zinc-blende SiGe [F-43m, cubic], Si-site Cr, an ordered alloy, charge 0, spin 1, about Td symmetry, nucleus: Cr with 4 Ge at 2.48 Å, part of the defect and with the most spin by r2SCAN on HSE06 geometries (remark: not checked against measurements; may be spin-contaminated) => ⁵³Cr quadrupolar coupling constant C_Q 0.00 MHz
zinc-blende GaP [F-43m, cubic], Ga-site Cr, charge -2, spin 5/2, about Td symmetry, nucleus: Cr with 4 P at 2.40 Å, part of the defect and with the most spin by DD-PBE0 on HSE06 geometries (remark: not checked against measurements) => ⁵³Cr quadrupolar coupling constant C_Q 0.00 MHz